Computed values

potassium sodium chloride (K4NaCl5) (I4/m)
functional: DFT-PBEsol
E_form: -1.96 eV per atom

HgMg4ZnS4Se2 (Cm)
functional: DFT-PBE
E_form: -1.06 eV per atom